Simulation summary

compound	case	functional	remark	result
ruthenium acetylacetonate complex Ru(acac)2 adsorbed on Ru(10-11)	acac: acetylacetonate	r²SCAN+rVV10//rev-vdW-DF2	the same calculation in rev-vdW-DF2 missed its lab check	formation energy ΔEf with respect to solid ruthenium and gaseous CH4, H2O and H2 8.39 eV
O_i defect in amorphous In-Ga oxide, cation ratio In:Ga = 1:2	at a site where it rests at charge 0 as a peroxide ion, with O bonded to Ga at 1.88 Å, Ga at 2.12 Å, and O bonded to Ga at 2.00 Å, Ga at 2.01 Å, Fermi level at the conduction band minimum, against ½O2	HISS	a learned potential made the glass; not checked against measurements, and a related check on crystals missed; one site in one model; includes a lasting rearrangement of the glass	E^f (q = -2) -2.82 eV
interstitial molecular O2 in amorphous InGaZnO4	at a site beside a void where it rests at charge 0 as a triplet O2 molecule, with O bonded to no metal, and O bonded to no metal, Fermi level at the conduction band minimum, against O2 gas	DD-PBE0	a learned potential made the glass; not checked against measurements, and a related check on crystals missed; without dispersion; one site in one model; includes a lasting rearrangement of the glass	E^f (q = 0) 1.17 eV
AlH2 adspecies on the Al termination of CuAl2(001) (theta phase)	-	r²SCAN+rVV10//rev-vdW-DF2	the same calculation in rev-vdW-DF2 missed its lab check	E_form (ref. Al(s), H2(g)) -0.35 eV